{"compound": "MoMn3B4", "space_group": "Pm", "method": "r2SCAN meta-GGA", "bulk modulus [GPa]": 242}
{"compound": "Pd₃Se₈", "space_group": "R3̄", "method": "r2SCAN meta-GGA", "bulk modulus [GPa]": 62}
{"compound": "beta-yttrium trialuminide", "space_group": "R3̄m", "method": "DFT (PBEsol)", "bulk modulus [GPa]": 78}
{"compound": "OsMg₁₅Si₁₆O₄₈", "space_group": "Cm", "method": "r2SCAN meta-GGA", "bulk modulus [GPa]": 220}